Simulation summary

Compound; Space group; Case; measured; Method; Remark; Result
Ge3 N8 Si3; No. 146; neutral Ge vacancy, 28-atom simulation cell, with respect to the elemental phases; -; PET-OMat-S (machine-learned potential); -; ΔEf 7.83 eV
As1 Br2 Pb2 Rb1(11-20) slab; No. 187; 8.6-Å-thick slab; -; r²SCAN; -; calculated bandgap energy 1.04 eV
Hf1 O4 Ti1(100) slab; No. 51; 5.8-Å-thick slab; -; GGA-PBEsol; -; "mean nearest-neighbour distance 1.905 angstrom; slab thickness between the outermost nuclei 4.777 angstrom; separation of the closest pair of atoms 1.756 angstrom"
Br1 Cl3 H8 Li4 O4; No. 6; -; -; GGA-PBEsol; -; "highest Γ-point phonon frequency of the simulation cell 3338 cm^-1; energy of mixing ΔE_mix (reference states: LiH2OCl and LiH2OBr, both in space group Cmcm) 2.063 meV atom⁻¹"
O3 Si1 Zn1; No. 12; -; O3 Si1 Zn1 (phase not stated): formation enthalpy -1232 kJ/mol (298 K); r²SCAN; doubtful: it includes the strain energy of another functional's geometry; formation energy per atom -2.32 eV atom⁻¹
HfZrMo2S8; Pm; -; -; r²SCAN+D3(BJ); -; calculated bandgap energy 0.00 eV
Co3 Ge1 Si2 Ti3; No. 157; -; -; GGA-PBE; doubtful: the average over energy may be far from the value at the Fermi level itself, and can even change the other way; electronic DOS in a window of about ±0.4 eV centered on the Fermi energy 0.714 states/eV per atom
Al3 As2 Sb1(010) slab; No. 44; 18.8-Å-thick slab; -; PBE+D3(BJ); -; calculated min. direct gap 1.196 eV
C6 Hf1 Si5; No. 6; N-for-C substitution (site 2 of 6), site fraction 1/12; -; GGA-PBEsol; doubtful: it includes the strain energy of another functional's geometry; energy of substitution -0.87 eV
Al4PBi2Sb; P3m1; (11-20) surface, 6.5 Å film; -; r²SCAN; -; calculated bandgap energy 0.50 eV
N2 Ti1 Zr1; No. 59; -; -; GGA-PBEsol; -; electronic DOS in a window of about ±0.4 eV centered on the Fermi energy 0.381 states/eV per atom
Ga1 Sb3 Se2 Te4; No. 8; free-standing 2D crystal, 1L; -; PBE+D3(BJ); -; formation energy per atom -0.11 eV atom⁻¹
SnGe; P-6m2; -; -; GGA-PBEsol; doubtful: it includes the strain energy of another functional's geometry; formation energy per atom 0.05 eV atom⁻¹
rhombohedral GeTe; -; Au-for-Ge substitution, doped with 6.25% gold and biaxially strained by -1.6% in the (0001) plane; -; GGA-PBEsol; -; "unit-cell edge length a 4.096 angstrom; unit-cell edge length c 10.46 angstrom; mean distance between the dopant and its 6 nearest neighbours 2.922 angstrom; relative change in mean atomic volume -1.089 %"
Ag1 Bi1 Mo2 O8; No. 82; -; -; r²SCAN; doubtful: it includes the strain energy of another functional's geometry; formation energy per atom -1.80 eV atom⁻¹
CrCl3; C2/m; sheet, 1 layer; -; HSE; -; net magnetic moment μ 0.75 μB per atom